Calculated properties

transition-state theory on ωB97M-V//r²SCAN+rVV10 run on (0001)-oriented LaF₃ surface, ligand transfer F* + AlCl(CH3)2 → CH3* + AlFCl(CH3), which hands CH3 to a top La atom (originally bonded to 9 F), 1.33 nm² slab cell (remark: r2SCAN+rVV10 missed its lab check on barriers; a higher saddle may lie on the way; a lower path may exist; the products lie above the transition state) finished: log10 of the rate constant of crossing the barrier in s⁻¹ (from the adsorbed state, 150 °C) = -14.6, log10 of the rate constant of crossing the barrier in s⁻¹ (from the adsorbed state, 250 °C) = -9.5, log10 of the rate constant of crossing the barrier in s⁻¹ (from the adsorbed state, 350 °C) = -6.1
transition-state theory on RPBE//r²SCAN+rVV10 run on bare amorphous InGaZnO4, reaction AlMe2* → AlMe* + Me* (further dissociation; following AlMe3 → AlMe2* + Me*; the grafted Al is bonded to two O of the surface), in-plane supercell area 1.16 nm² (remark: not checked against measurements; one patch of a glass that a learned potential made) finished: log10 of the rate constant of crossing the barrier in s⁻¹ (100 °C) = 9.9, log10 of the rate constant of crossing the barrier in s⁻¹ (200 °C) = 10.5, log10 of the rate constant of crossing the barrier in s⁻¹ (300 °C) = 10.9, log10 of the rate constant of crossing the barrier in s⁻¹ (400 °C) = 11.2
transition-state theory on rev-vdW-DF2//r²SCAN+rVV10 run on adsorbate-free InN(101̄0), reaction Mg(C5H5)2(g) → MgC5H5* + C5H5* (dissociative adsorption; MgC5H5 goes to the N atom and C5H5 to the In atom) at two bonded surface atoms (bare In and bare N), in-plane supercell area 1.61 nm² (remark: r2SCAN+rVV10 missed its lab check on barriers; a higher saddle may lie on the way; the saddle covers only a later part of the step; the saddle may be that of another motion) finished: log10 of the rate constant of crossing the barrier in s⁻¹ (from an intermediate, 400 °C) = 7.3, log10 of the rate constant of crossing the barrier in s⁻¹ (from an intermediate, 550 °C) = 8.3, log10 of the rate constant of crossing the barrier in s⁻¹ (from an intermediate, 700 °C) = 9.1
transition-state theory on r²SCAN+rVV10 run on Si(001)-(2×1) with no spectator adsorbates around the reaction site, reaction C(CH3)3* → H* + CH2C(CH3)2(g) (β-hydride elimination; the group's β H atom goes to a surface Si atom that is two bonds from its site) at the two atoms of one dimer (Si-C(CH3)3 and Si-H), in-plane supercell area 2.36 nm² (remark: not checked against measurements; a state with two lone dangling bonds may have a lower, spin-polarized form) finished: log10 of the rate constant of crossing the barrier in s⁻¹ (400 °C) = 0.0, log10 of the rate constant of crossing the barrier in s⁻¹ (600 °C) = 3.1, log10 of the rate constant of crossing the barrier in s⁻¹ (800 °C) = 5.0, log10 of the rate constant of crossing the barrier in s⁻¹ (1000 °C) = 6.4